Computed values

We ran PET-MAD-S 1.6 (machine-learned potential) on Ga3BNAs3 in Cm and found that its bulk modulus is 84 GPa.
When AlCoSe3 in Cmc2_1 is calculated with PET-OMat-S (machine-learned potential), the bulk modulus is 65 GPa.
We ran DFT (PBEsol) on Sc2MnPt9 in I4/mmm (I4/mmm-type order, 67% pairs of dissimilar atoms) (remark: not the ground state) and found that its bulk modulus is 232 GPa.
We ran MACE-MPA-0 (machine-learned potential) on TiNi2 in Fd-3m and found that its bulk modulus is 178 GPa.
We ran hybrid DFT (HSE06) on Ag4SbBi in F-43m and found that its bulk modulus is 76 GPa.
When V2PdNi3 in P4/mmm is calculated with PET-OMat-S (machine-learned potential), the bulk modulus is 188 GPa.
We ran SevenNet-l3i5 (machine-learned potential) on La3TaS7 in Cmcm and found that its bulk modulus is 48 GPa.
When WCo2Ni2Al5 in R3m is calculated with PET-OMat-S (machine-learned potential), the bulk modulus is 162 GPa.
When Ir4Cd3Si in I4/mmm is calculated with PET-MAD-S 1.6 (machine-learned potential), the bulk modulus is 181 GPa.
When YbSbO4 in I4_1/amd is calculated with DFT (PBEsol), the bulk modulus is 143 GPa.
We ran DFT (PBEsol) on Sc5Ag4Cd in P4/mmm and found that its bulk modulus is 88 GPa.
We ran DFT (PBEsol) on FeRh2In in Pm-3m and found that its bulk modulus is 196 GPa.
We ran r2SCAN+D3(BJ) on TiNBr in R-3m and found that its bulk modulus is 57 GPa.
When BaLa5Se8 in I-4 is calculated with SevenNet-0 (machine-learned potential), the bulk modulus is 60 GPa.
When NbIrSi in F-43m is calculated with PET-OMat-S (machine-learned potential), the bulk modulus is 205 GPa.
We ran PET-MAD-S 1.6 (machine-learned potential) on Lu2AuCu in Pmc2_1 and found that its bulk modulus is 86 GPa.
We ran MACE-MPA-0 (machine-learned potential) on YTi3N4 in P63/mmc and found that its bulk modulus is 236 GPa.
When β-MoGe2 is calculated with DFT-LDA, the bulk modulus is 184 GPa.
We ran DFT (PBEsol) on MnInSi in Pnma and found that its bulk modulus is 110 GPa.
We ran EAM (force field) on TaMo3 in Fm-3m and found that its bulk modulus is 257 GPa.
We ran DFT-LDA on SiH4 in I-43m and found that its bulk modulus is 8 GPa. When SiH4 (phase not stated) is measured, the bulk modulus is 7.8 GPa.
We ran DFT (PBEsol) on ZnCu7 in Fm-3m and found that its bulk modulus is 158 GPa.
When Hf2NbFe4Ge4 in Immm is calculated with MACE-MPA-0 (machine-learned potential), the bulk modulus is 172 GPa.
We ran DFT (PBEsol) on CoPS in P213 and found that its bulk modulus is 178 GPa.
We ran GFN1-xTB (tight binding) on TaPd7 in Fm-3m and found that its bulk modulus is 167 GPa.
We ran SevenNet-0 (machine-learned potential) on LaNd2SnO in P4/mmm and found that its bulk modulus is 74 GPa.
We ran EAM (force field) on Fe2Co9Pd in P3m1 and found that its bulk modulus is 168 GPa.
We ran MACE-MPA-0 (machine-learned potential) on CaPdRuGe2 in I-4m2 and found that its bulk modulus is 92 GPa.
We ran DFT (PBEsol) on Ag2CdSnSe3Te in Cm and found that its bulk modulus is 50 GPa.
When CdZn3S3Se in Cm is calculated with DFT (r2SCAN), the bulk modulus is 69 GPa.
When Ru4Pt2NiAl7 in C2/m is calculated with DFT (PBEsol), the bulk modulus is 213 GPa.
We ran MACE-MPA-0 (machine-learned potential) on GaAs in P63/mmc (on the lattice of AlAs) and found that its bulk modulus is 100 GPa. Measurements on unstrained GaAs (cubic, F-43m) find a bulk modulus of 75 GPa.